C24H22O4 (P-1) by r²SCAN+rVV10 => bulk modulus 15 GPa
MgAg6Al (P4/mmm) by DFT (r2SCAN) => bulk modulus 99 GPa
ordered Pd3In0.5Al0.5 (P4/mmm) by DFT (r2SCAN) => bulk modulus 170 GPa
Rh2ZnIn (P4/mmm) by DFT (r2SCAN) => bulk modulus 184 GPa